Computed values

DFT (r2SCAN) gives a (11-20)-oriented CaIrGaAl surface in R3m (d_slab = 17.1 Å) an average nearest-neighbor distance of 2.603 angstrom, a separation of the film's two opposite outermost atomic planes of 15.13 angstrom and a min. internuclear distance of 2.406 angstrom. hybrid DFT (HSE06) gives Zr_Lu in Lu2MoO6 in I-42m (1 out of 8) a lattice parameter a of 3.991 angstrom, a unit cell dimension c of 15.13 angstrom, a doped-site bond distance d_avg, averaged over the 6 nearest neighbours of 2.124 angstrom and a lattice volume change on a per-atom basis of -1.457 %. DFT-PBEsol gives Ni8Cu3 in C2/m a N(E) within ~0.4 eV of EF of 1.419 states/eV per atom, a degree of spin polarisation around EF of -48.58 % and a largest single-site spin moment (m_max) of 0.609 μB. HISS gives a (10-10)-oriented Y3MnAl3Ge2 surface in P-62m (d_slab = 11.9 Å) (remark: not the ground state) a magnetic moment per atom of 0.38 μB per atom. r2SCAN+SOC predicts that a (111)-oriented Sc2Ir6B surface in Fm-3m (d_slab = 4.6 Å) has a γ_surf of 2.42 J/m². DFT-PBEsol gives P_Se in AgAlSnSe4 in I-4 (1 out of 20) a total spin moment per cell of 1 μB and a largest single-site spin moment (m_max) of 0.325 μB. DFT-PBEsol gives AgCuIn2S4 in I-42m a bulk modulus of 70 GPa. r2SCAN+SOC gives a neutral Sn-on-Se antisite (next to 1 In and 5 Sn) in InSn3Se4 in P4/mmm (32-atom cell) a N(E) within ~0.4 eV of EF of 0.267 states/eV per atom. hybrid DFT (HSE06) predicts that a (10-10)-cut slab of Ti2Rh3Cu (around 7 Å thick, {211} surface in the parent cubic setting, substitutional Mn on the outermost Cu sites) has a N(E) within ~0.2 eV of EF of 0.411 states/eV per atom, a degree of spin polarisation around EF of 8.45 % and a largest single-site spin moment (m_max) of 4.422 μB. DFT-PBEsol predicts that Ru2PtNiAl4 in R-3m (remark: without LO-TO splitting) has a top zone-centre optical mode of 354 cm-1. DFT (r2SCAN) gives ZrTi3C2S2 in P3m1 a N(E) within ~0.4 eV of EF of 0.293 states/eV per atom. DFT (r2SCAN) predicts that In4GeS3 in Pmmn has a N(E) within ~0.4 eV of EF of 0.234 states/eV per atom. DFT-PBEsol predicts that NaCl-type tin monoselenide has a vL (polycrystal) of 3.971 km s⁻¹, a transverse acoustic velocity vT in polycrystalline form of 2.277 km s⁻¹ and a Debye characteristic temperature from elastic data of 252.9 K. In the lab, SnSe (Pnma) shows a transverse speed of sound of 1250 m/s (ultrasonic pulse echo). In the lab, SnSe (phase not stated) shows a Debye temperature of 210 K (80 K). In the lab, SnSe (α, Pnma) shows a longitudinal speed of sound of 2717 m/s. DFT (r2SCAN) gives Sr_Ta[0] in 6H-Ba3SrTa2O9 (periodic cell with 30 atoms) (remark: doubtful) a largest single-site spin moment (m_max) of 0.817 μB. PET-OMat-S+D3(BJ) (machine-learned potential) predicts that ZrPdGe in Pnma has a Hill shear modulus of 78.30 GPa, an aggregate Young's modulus Y (VRH) of 201.6 GPa, a Poisson's ratio from the Hill-averaged bulk and shear moduli of 0.287, a vL (polycrystal) of 5.426 km s⁻¹, a transverse acoustic velocity vT in polycrystalline form of 2.964 km s⁻¹ and a Debye characteristic temperature from elastic data of 384.4 K. DFT (LDA) gives the (010) surface of NpPt in Cmcm (5.1 Å film) a workfunction of 3.38 eV. DFT (LDA) gives an atomically thin sheet of NbNi2Te2Se in P21/m (2L) a N(E) within ~0.2 eV of EF of 0.514 states/eV per atom. WC predicts that V_Hf[0] in Ti2HfNb2C5 in R3m (40-atom cell, μi = μi(pure element)) (remark: doubtful: it includes the strain energy of another functional's geometry) has a formation energy E_f of 8.06 eV. DFT-PBEsol gives NbWCo6 in Pmm2 an average volume per atom of 11.4 Å³/atom. DFT (r2SCAN) predicts that V_Zn[0] (next to 4 Hf and 4 Zn) in HfPdZn2 in F-43m (32-atom cell, μi = μi(pure element)) has a formation energy E_f of 0.63 eV. DFT-PBEsol predicts that a (001) slab of mcbirneyite (copper(II) orthovanadate) (d_slab = 18.2 Å) has a magnetic moment per atom of 0.08 μB per atom. DFT-PBEsol predicts that a (001)-oriented Sr4CaO5 surface in I4/m (d_slab = 10.1 Å) has a γ_surf of 0.58 J/m². MACE-MPA-0 (machine-learned potential) gives RhIr8 in I4/mmm an average volume per atom of 14.3 Å³/atom. MACE-MPA-0 (machine-learned potential) gives a neutral Ga-on-As antisite in Ga4N2AsSb in P-4m2 (32-atom cell, from the pure elements) (remark: doubtful: it relaxed to a cell whose proportions differ from the given one's by over 8%) a formation energy E_f of 0.55 eV.